Q: What does r2SCAN give for an O atom (neighbours In at 2.09 Å (which has 5 O), In at 2.12 Å (5 O), In at 2.15 Å (4 O); 2.46 Å from the defect) at an O vacancy (charge 0; the missing O was bonded to 3 In; nearest metals In at 1.7 Å, In at 1.9 Å, In at 2.0 Å, Zn at 3.1 Å and Zn at 3.4 Å) in InGaZnO4 (amorphous, low density, 4.75 g/cm³) (remark: such values missed their lab check; a learned potential made the glass)?
A: The ¹⁷O QCC (C_Q) is 3.84 MHz and the quadrupolar asymmetry parameter ηQ is 0.64.